Simulation summary

[ωB97M-V//ωB97X-D3(BJ)] the gas-phase dissociation SiHMe⁻ → SiMe⁻ + H (remark: not checked against measurements): 0 K dissociation energy = 3.16 eV
[r²SCAN ΔSCF] a-InGaZnO4 obtained at a quenching rate of 270 K ps⁻¹, O atom (neighbours Zn at 1.96 Å (which has 4 O), Zn at 1.97 Å (3 O), Ga at 2.11 Å (5 O), In at 2.19 Å (6 O); 3.38 Å from the defect) at an O vacancy holding one H (charge -1; as H on metal; the missing O was bonded to 1 In, 1 Ga and 2 Zn; nearest metals Ga at 1.9 Å, Zn at 2.1 Å, In at 2.3 Å, Ga at 2.4 Å and Zn at 2.5 Å) (remark: not checked against measurements; a learned potential made the glass; metals trap two of the electrons, and in HSE06 such forms are almost never as stable as charge +1; without the cell's charged background, about 0.2 eV higher per unit of positive charge): ΔBE(O 1s) relative to the O mean in the defect-free film = 0.03 eV
[B2GP-PLYP-D3(BJ)//ωB97X-D3(BJ)] electron-impact ion-pair formation from gas-phase CH3CHFCH3 giving rearranged CH3CHFCH2⁺ and H⁻, parent molecule: 2-fluoropropane (remark: not checked against measurements): thermodynamic threshold (T = 0 K) = 10.62 eV
[HSE06 ΔSCF on r²SCAN geometries] amorphous phase of In-Ga-Zn-O with 4:2:3 cation stoichiometry, metal with a share of the trapped electrons at an O vacancy holding one H (charge -1; with two electrons trapped on metals) (remark: not checked against measurements; a learned potential made the glass; most sites may ionize in a larger cell; most sites are probably less stable than at charge +1): dispersion (1 s.d.) of zinc 2p core-level shifts among the 4 such sites occupied by zinc = 0.23 eV